Simulation summary

crystal, symmetry, system, theory, remark, compression modulus [GPa]
BaPtP6, "C2/m, #12", -, PBEsol, -, 51
Cr8Co6PdPt, P2/m, on the lattice of Ti8Co6PdPt, r2SCAN, -, 89
VMoMnGe, "F-43m, #216", -, SOGGA, not the ground state, 209
ZnMg2S2Se, "C2, #5", -, PBEsol, -, 72
ordered Ge0.25Si0.75, "P-4m2, #115", -, GFN1-xTB (tight binding), -, 81
Co2VSi2, I4/mmm, -, PET-OMat-S (machine-learned potential), -, 188
ordered ScSe0.2S0.8, "R-3m, #166", -, r2SCAN, -, 102
MnIr4CuGe2, "P4/mmm, #123", -, PET-OMat-S (machine-learned potential), not the ground state, 219
MoRh6Ga, "P4/mmm, #123", -, PBEsol, -, 274
VCu3, "P63/mmc, #194", -, r2SCAN, not the ground state, 136
In4AlP3As2, "I-4m2, #119", -, PBEsol, -, 65
NbFe2Al, "P4/mmm, #123", -, HSE06, -, 216
VNi7, P-6m2, -, r2SCAN, -, 235
PbGeSeO6, "P312, #149", -, PBEsol, -, 120
AlSBr, "P21/m, #11", -, r2SCAN+D3(BJ), -, 15
NbRhAl5, "P4/mmm, #123", -, PET-OMAD-S (machine-learned potential), -, 124